TaNb₂Ir in Ama2 by r²SCAN -> imaginary part of the interband dielectric function at 0.5 eV 81, imaginary part of the interband dielectric function at 0.75 eV 70, imaginary part of the interband dielectric function at 1 eV 63, imaginary part of the interband dielectric function at 1.25 eV 42, imaginary part of the interband dielectric function at 1.5 eV 42, imaginary part of the interband dielectric function at 2 eV 38
Ca₂TaPt₄Ge₃ in P4̄m2 by r²SCAN -> imaginary part of the interband dielectric function at 3 eV 11, imaginary part of the interband dielectric function at 5 eV 8.4
La₂RhSn₄ in Amm2 by r²SCAN -> imaginary part of the interband dielectric function at 3 eV 14, imaginary part of the interband dielectric function at 5 eV 8.0
Ca₂Cu₄GeP₃ in P4̄m2 by r²SCAN -> imaginary part of the interband dielectric function at 0.5 eV 69, imaginary part of the interband dielectric function at 0.75 eV 39, imaginary part of the interband dielectric function at 1 eV 20, imaginary part of the interband dielectric function at 1.25 eV 17, imaginary part of the interband dielectric function at 1.5 eV 10, imaginary part of the interband dielectric function at 2 eV 6.0
Y₆As₃TeS₂ in C2/m by r²SCAN -> imaginary part of the interband dielectric function at 0.5 eV 16, imaginary part of the interband dielectric function at 0.75 eV 4.4, imaginary part of the interband dielectric function at 1 eV 2.5, imaginary part of the interband dielectric function at 1.25 eV 1.5, imaginary part of the interband dielectric function at 1.5 eV 1.0, imaginary part of the interband dielectric function at 2 eV 1.3
BaZn₂ in C2/c by r²SCAN -> imaginary part of the interband dielectric function at 3 eV 11, imaginary part of the interband dielectric function at 5 eV 3.8
La₂Pd₄InSn₃ in P4̄m2 by r²SCAN -> imaginary part of the interband dielectric function at 3 eV 8.1, imaginary part of the interband dielectric function at 5 eV 7.0
LaPd4Zn8 in I4/mmm by r²SCAN -> imaginary part of the interband dielectric function at 0.5 eV 118, imaginary part of the interband dielectric function at 0.75 eV 53, imaginary part of the interband dielectric function at 1 eV 34, imaginary part of the interband dielectric function at 1.25 eV 22, imaginary part of the interband dielectric function at 1.5 eV 17, imaginary part of the interband dielectric function at 2 eV 11
Mg4NiIn in C2/c by r²SCAN -> imaginary part of the interband dielectric function at 0.5 eV 100, imaginary part of the interband dielectric function at 0.75 eV 78, imaginary part of the interband dielectric function at 1 eV 58, imaginary part of the interband dielectric function at 1.25 eV 37, imaginary part of the interband dielectric function at 1.5 eV 30, imaginary part of the interband dielectric function at 2 eV 22
Ca2Pd4SbAs3 in P-4m2 by r²SCAN -> imaginary part of the interband dielectric function at 3 eV 7.5, imaginary part of the interband dielectric function at 5 eV 7.5
PdIn₄Ga in I4₁/amd by r²SCAN -> imaginary part of the interband dielectric function at 3 eV 7.8, imaginary part of the interband dielectric function at 5 eV 3.6
Mg₂PdZn₂ in C2/c by r²SCAN -> imaginary part of the interband dielectric function at 3 eV 8.9, imaginary part of the interband dielectric function at 5 eV 3.4
Sc2GeN in R-3m by r²SCAN -> imaginary part of the interband dielectric function at 0.5 eV 29, imaginary part of the interband dielectric function at 0.75 eV 27, imaginary part of the interband dielectric function at 1 eV 26, imaginary part of the interband dielectric function at 1.25 eV 24, imaginary part of the interband dielectric function at 1.5 eV 22, imaginary part of the interband dielectric function at 2 eV 17
TiV₂Ir in F4̄3m by r²SCAN -> imaginary part of the interband dielectric function at 3 eV 20, imaginary part of the interband dielectric function at 5 eV 12
Sr₆As₃O₂ in I4/mmm by r²SCAN+rVV10 -> imaginary part of the interband dielectric function at 3 eV 1.9, imaginary part of the interband dielectric function at 5 eV 6.8
Eu2Pt2O7 in Fd-3m by r²SCAN -> imaginary part of the interband dielectric function at 0.5 eV 2.0, imaginary part of the interband dielectric function at 0.75 eV 1.4, imaginary part of the interband dielectric function at 1 eV 1.8, imaginary part of the interband dielectric function at 1.25 eV 1.0, imaginary part of the interband dielectric function at 1.5 eV 0.88, imaginary part of the interband dielectric function at 2 eV 0.57
HfZr₂Au in P4/mmm by r²SCAN -> imaginary part of the interband dielectric function at 0.5 eV 67, imaginary part of the interband dielectric function at 0.75 eV 50, imaginary part of the interband dielectric function at 1 eV 34, imaginary part of the interband dielectric function at 1.25 eV 39, imaginary part of the interband dielectric function at 1.5 eV 38, imaginary part of the interband dielectric function at 2 eV 30
PdInBi in F4̄3m by r²SCAN -> imaginary part of the interband dielectric function at 0.5 eV 43, imaginary part of the interband dielectric function at 0.75 eV 43, imaginary part of the interband dielectric function at 1 eV 26, imaginary part of the interband dielectric function at 1.25 eV 23, imaginary part of the interband dielectric function at 1.5 eV 28, imaginary part of the interband dielectric function at 2 eV 23
WPt₂ in Immm by r²SCAN -> imaginary part of the interband dielectric function at 0.5 eV 24, imaginary part of the interband dielectric function at 0.75 eV 23, imaginary part of the interband dielectric function at 1 eV 28, imaginary part of the interband dielectric function at 1.25 eV 34, imaginary part of the interband dielectric function at 1.5 eV 29, imaginary part of the interband dielectric function at 2 eV 25
ScPd6In8 in R-3 by r²SCAN -> imaginary part of the interband dielectric function at 0.5 eV 70, imaginary part of the interband dielectric function at 0.75 eV 35, imaginary part of the interband dielectric function at 1 eV 23, imaginary part of the interband dielectric function at 1.25 eV 18, imaginary part of the interband dielectric function at 1.5 eV 20, imaginary part of the interband dielectric function at 2 eV 24
Er5Tl3 in P63/mcm by r²SCAN -> imaginary part of the interband dielectric function at 3 eV 8.6, imaginary part of the interband dielectric function at 5 eV 10
Dy2Au2Sn in P42/mnm by r²SCAN -> imaginary part of the interband dielectric function at 3 eV 14, imaginary part of the interband dielectric function at 5 eV 6.1
Ag₆Ga in R3̄m by r²SCAN -> imaginary part of the interband dielectric function at 0.5 eV 77, imaginary part of the interband dielectric function at 0.75 eV 33, imaginary part of the interband dielectric function at 1 eV 16, imaginary part of the interband dielectric function at 1.25 eV 12, imaginary part of the interband dielectric function at 1.5 eV 7.4, imaginary part of the interband dielectric function at 2 eV 3.7
Sc₂HfZn₈ in C2/m by r²SCAN -> imaginary part of the interband dielectric function at 0.5 eV 80, imaginary part of the interband dielectric function at 0.75 eV 53, imaginary part of the interband dielectric function at 1 eV 39, imaginary part of the interband dielectric function at 1.25 eV 27, imaginary part of the interband dielectric function at 1.5 eV 21, imaginary part of the interband dielectric function at 2 eV 20
CaNiSi in P2₁/c by r²SCAN -> imaginary part of the interband dielectric function at 3 eV 9.1, imaginary part of the interband dielectric function at 5 eV 5.9
HfZr₃CN₃ in Pm3̄m by r²SCAN -> imaginary part of the interband dielectric function at 3 eV 2.4, imaginary part of the interband dielectric function at 5 eV 7.0
Mg₂Cu₃Ga₂ in C2/m by r²SCAN -> imaginary part of the interband dielectric function at 3 eV 11, imaginary part of the interband dielectric function at 5 eV 5.2
Y₄CuC₂S in P6̄m2 by r²SCAN -> imaginary part of the interband dielectric function at 3 eV 8.4, imaginary part of the interband dielectric function at 5 eV 5.0
YZr3Ru4 in R-3m by r²SCAN -> imaginary part of the interband dielectric function at 0.5 eV 15, imaginary part of the interband dielectric function at 0.75 eV 22, imaginary part of the interband dielectric function at 1 eV 21, imaginary part of the interband dielectric function at 1.25 eV 25, imaginary part of the interband dielectric function at 1.5 eV 31, imaginary part of the interband dielectric function at 2 eV 19
HoCuGe in P6₃mc by r²SCAN -> imaginary part of the interband dielectric function at 0.5 eV 5.8, imaginary part of the interband dielectric function at 0.75 eV 12, imaginary part of the interband dielectric function at 1 eV 11, imaginary part of the interband dielectric function at 1.25 eV 13, imaginary part of the interband dielectric function at 1.5 eV 24, imaginary part of the interband dielectric function at 2 eV 35
BaAuZn in C2/m by r²SCAN -> imaginary part of the interband dielectric function at 3 eV 6.2, imaginary part of the interband dielectric function at 5 eV 4.5
NbV₃Cr₄ in P4/mmm by r²SCAN -> imaginary part of the interband dielectric function at 3 eV 31, imaginary part of the interband dielectric function at 5 eV 11